- HfPt [Pmma]: HISS density of states within about 0.2 eV of the Fermi level 0.387 states/eV per atom, mean Fermi velocity 5.787 10⁵ m/s
- Mg2Zn4Se5Te [P3]: r2SCANh+SOC theoretical band gap 2.64 eV
- ordered Si0.5Ge0.5 [No. 69], -1.5% (001) biaxial strain: PET-OMAD-S (machine-learned potential) energy relative to the unstrained cell 4.356 meV/atom, mean in-plane stress, positive in tension -2.101 GPa
- K6PbGeSe6 [No. 8]: DFT-r2SCAN mean electron mass 0.58 electron masses
- ZrNb3C4 [No. 47]: DFT-r2SCAN density of states within about 0.2 eV of the Fermi level 0.345 states/eV per atom
- GaBP2 [No. 156], uniaxial strain ∥ [1-100]: +2%: DFT-PBEsol energy relative to the unstrained cell 3.760 meV/atom, uniaxial stress, positive in tension 3.864 GPa
- GaAg3 [No. 187], constrained to the AuAg3 lattice: DFT (LDA) density of states within about 0.2 eV of the Fermi level 0.220 states/eV per atom
- Na3Ca3P2Sb [P-62m]: DFT-r2SCAN (remark: without LO-TO splitting) top optical phonon 248 cm⁻¹
- Ta3Cu2 [No. 139]: WC density of states within about 0.2 eV of the Fermi level 0.577 states/eV per atom
- TiTaCN [P31m]: LAK volume 11.7 Å³ per atom
- ordered Mg0.2Zn0.8S [No. 119]: r2SCAN+rVV10 energy of formation -1.15 eV per atom
- BeMgSe2 [No. 122]: DD-RSH-CAM theoretical band gap 4.28 eV
- ordered Zr1.5Hf0.5N [No. 38]: PET-MAD-S 1.6 (machine-learned potential) lowest optical phonon at the zone centre (negative if imaginary) 53.07 cm⁻¹
- In6NbSbTe4 [No. 12]: DFT-PBEsol volume 27.5 Å³ per atom
- Mg2PtPd [No. 139]: SCAN+rVV10 density of states within about 0.2 eV of the Fermi level 0.210 states/eV per atom, mean Fermi velocity 10.80 10⁵ m/s
- Y6AlGaC2 [No. 225]: DFT-PBEsol energy of formation -0.49 eV per atom
- Ga4AlP3As2 [No. 44]: GW (G₀W₀@r2SCAN) theoretical smallest direct gap 1.917 eV
- Li6YLuBi4 [C2/m]: PET-OMAD-S (machine-learned potential) shear modulus (Hill average) 21.79 GPa, Young's modulus (Hill average) 54.95 GPa, Poisson's ratio (Hill average) 0.261, longitudinal speed of sound in a polycrystal 3.055 km/s, transverse speed of sound in a polycrystal 1.738 km/s, elastic Debye temperature 205.6 K
- γ-Y2Si2O7 [No. 14]: DFT-r2SCAN static permittivity 9.2
- ordered SnSe1.5S0.5 [No. 5]: DFT-PBEsol longitudinal speed of sound in a polycrystal 2.230 km/s, transverse speed of sound in a polycrystal 1.271 km/s, elastic Debye temperature 136.0 K
- LaCuZnGe2 [No. 119]: DFT-r2SCAN volume 18.8 Å³ per atom
- fluorite-type NiSi2, uniaxial strain ∥ [110]: +2%: DFT-PBEsol lowest optical phonon at the zone centre (negative if imaginary) 297.7 cm⁻¹, electron-phonon coupling constant λ 0.273, electrons' mean free path at 300 K 13.31 nm
- CsAlC2O6 [No. 148]: DFT-r2SCAN (remark: doubtful) hole mass (harmonic mean over directions) 4.188 m_e
- CsK2OCl [No. 127]: DFT-PBEsol (remark: doubtful) hole mass (harmonic mean over directions) 0.834 m_e